Q: What does PBEsol+D3(BJ) give for tetragonal AgCu₂BiSe₄ (space group I4̄2m, No. 121) (remark: doubtful: it includes the strain energy of another functional's geometry)?
A: The ΔE_f is -0.01 eV/atom.

Task: estimate the DFT (PBEsol) result for W3GaC2 (space group P63/mmc) (-2.4% biaxial strain in the (0001) plane).
Answer: electronic density of states near the Fermi level (within about 0.4 eV) 0.640 states/eV per atom, elastic strain energy 19.68 meV atom⁻¹ and average in-plane stress (tensile positive) -9.784 GPa

Q: What does PBEsol+SOC give for rhombohedral RbNdS₂ (space group R3̄m, No. 166) (shear strain of +1.5% between the [0001] and [112̄0] directions)?
A: The largest atomic spin magnetic moment is 2.833 μ_B and the largest single-atom μ_orb (magnitude) is 1.863 μ_B.

Q: What does r2SCAN+D3(BJ) give for triclinic C₃₀H₃₂N₂O₂ (space group P1̄, No. 2) (pressurized to 1 GPa)?
A: The lowest Γ-point phonon frequency excluding acoustic modes (imaginary reported as negative) is 45.80 1/cm.

Q: What does PET-OMat-S (machine-learned potential) give for Na2ScSbTe4 (space group P2/m)?
A: The lowest Γ-point phonon frequency excluding acoustic modes (imaginary reported as negative) is 43.76 1/cm.

Task: estimate the HSE03 result for orthorhombic Rh₆ZnPt (space group Cmmm, No. 65).
Answer: cell volume per atom 13.7 Å³/atom

Q: What does r2SCAN+D3(BJ) give for monoclinic TiV₃SSe₇ (space group Pm, No. 6) (using the TiMo₃SSe₇ cell parameters)?
A: The magnetic moment per atom is 0.25 μB per atom.

Q: What does r2SCAN+D3(BJ) give for orthorhombic carbon dioxide (space group Pbcn, No. 60) (pressurized to 1.5 GPa) (remark: doubtful: two programs disagree under rVV10)?
A: The directionally averaged hole effective mass (harmonic mean) is 2.609 m0.

Task: estimate the HISS result for orthorhombic Ca₄ZnCu₅In₂ (space group Amm2, No. 38) (using the Ca₄ZnCu₅Al₂ cell parameters).
Answer: theoretical band-gap energy 0.00 eV

Task: estimate the SevenNet-0 (machine-learned potential) result for cubic NaAu₃GeTe₄ (space group P4̄3m, No. 215).
Answer: bulk modulus B 28 GPa

Q: What does HSE06 hybrid DFT give for AgYTe2 (space group I-42d)?
A: The ΔE_f is -0.95 eV/atom.

Task: estimate the HSE06 hybrid DFT result for Y2Mn3OsSi4 (space group P-4m2).
Answer: theoretical band-gap energy 0.00 eV

Task: estimate the SevenNet-l3i5 (machine-learned potential) result for monoclinic Cd₃SnSi₂O₈ (space group C2/m, No. 12).
Answer: bulk modulus B 54 GPa

Q: What does r2SCAN meta-GGA give for hexagonal YNiGe (space group P6₃/mmc, No. 194) (using the LaNiGe cell parameters)?
A: The magnetic moment per atom is 0.02 μB per atom.

Task: estimate the DFT (PBEsol) result for MgZn4STe4 (space group I-4m2) (remark: doubtful).
Answer: ε(0) 10.8

Task: estimate the HSE06 hybrid DFT result for SrAg2 (space group P6/mmm).
Answer: electronic density of states near the Fermi level (within about 0.2 eV) 0.317 states/eV per atom and ⟨v_F⟩ 8.979 10⁵ m/s